Calculated properties

triclinic Ti2HgCl4 (space group P-1), Se on the Cl site (site 2 of 2), 1 out of 16; HSE06+D3(BJ) (remark: doubtful: the cells may be in different spin or electronic states, so their differences needn't come from the stated change); calculated max. energy gap near EF: 0.870 eV; calculated energy of the lowest unoccupied state relative to the highest occupied state: 0.870 eV
orthorhombic BaLaCuS3 (space group Pnma), As on the S site (site 1 of 3), 1 out of 24; HSEsol; calculated max. energy gap near EF: 1.023 eV; calculated energy of the lowest unoccupied state relative to the highest occupied state: 0.663 eV; net magnetic moment of the simulation cell (spin only): 0.999 μ_B; maximum local spin moment: 0.190 μ_B
Sc2In3AlN6 (space group Cm), neutral Al-on-Sc antisite (site 1 of 2), 24-atom cell; HSE06 hybrid DFT; calculated max. energy gap near EF: 2.357 eV; calculated energy of the lowest unoccupied state relative to the highest occupied state: 2.357 eV
orthorhombic ordered Sc0.5In0.5N (space group Pmmm), neutral In-site vacancy (site 1 of 2), 24-atom host supercell; HSEsol (remark: doubtful: the moment doesn't fit the electron count, so bands are partly filled on this k-mesh); calculated max. energy gap near EF: 1.295 eV; calculated energy of the lowest unoccupied state relative to the highest occupied state: 0.000 eV; net magnetic moment of the simulation cell (spin only): 2.5 μ_B; maximum local spin moment: 0.529 μ_B
orthorhombic Be3ZnS2Se2 (space group Cmm2), As on the S site, 1 out of 8; PBEsol+D3(BJ) (remark: doubtful: the moment doesn't fit the electron count, so bands are partly filled on this k-mesh); calculated max. energy gap near EF: 1.718 eV; calculated energy of the lowest unoccupied state relative to the highest occupied state: 0.000 eV
rhombohedral CdZn3S2Te2 (space group R3m), Ga on the Zn site (next to 1 S and 3 Te), 1 out of 12; HSE06 hybrid DFT; calculated max. energy gap near EF: 0.526 eV; calculated energy of the lowest unoccupied state relative to the highest occupied state: 0.000 eV
zincblende lithium chloride, neutral Cl-site vacancy, 54-atom host supercell; HSE06 hybrid DFT; calculated max. energy gap near EF: 4.602 eV; calculated energy of the lowest unoccupied state relative to the highest occupied state: 1.497 eV; net magnetic moment of the simulation cell (spin only): 1 μ_B; maximum local spin moment: 0.038 μ_B [observed: undoped LiCl (phase not stated): band gap 9.4 eV (minimum gap)]
trigonal Y2CN2O2 (space group P-3m1), P on the N site, 1 out of 18; HSE06 hybrid DFT; calculated max. energy gap near EF: 4.734 eV; calculated energy of the lowest unoccupied state relative to the highest occupied state: 4.734 eV
rhombohedral ordered Si0.5Ge0.5 (space group R3), neutral Ge-site vacancy (site 3 of 4), 48-atom host supercell; r2SCAN meta-GGA; calculated max. energy gap near EF: 0.210 eV; calculated energy of the lowest unoccupied state relative to the highest occupied state: 0.000 eV [observed: Si0.5Ge0.5 (alloy, amorphous): optical gap 1.43 eV (film, hydrogenated a-Si,Ge:H, about 50 at.% Ge, magnetron sputtered, Tauc plot)]
VO3 (space group C2/m), Cl substituting for O (site 4 of 6), 1 in 24; r2SCAN+D3(BJ); calculated max. energy gap near EF: 1.718 eV; calculated energy of the lowest unoccupied state relative to the highest occupied state: 0.294 eV
1T-titanium disulfide; HSE06 hybrid DFT; calculated max. energy gap near EF: 0.611 eV; calculated energy of the lowest unoccupied state relative to the highest occupied state: 0.611 eV [observed: band gap 0.2 eV (approximate, degenerate semiconductor)]
α-quartz SiO2 (space group P3221), Pd substituting for Si, 1 in 18; HSE06 hybrid DFT; calculated max. energy gap near EF: 3.775 eV; calculated energy of the lowest unoccupied state relative to the highest occupied state: 2.370 eV [observed: undoped SiO2 (quartz, P3121): band gap 9.0 eV (approximate)]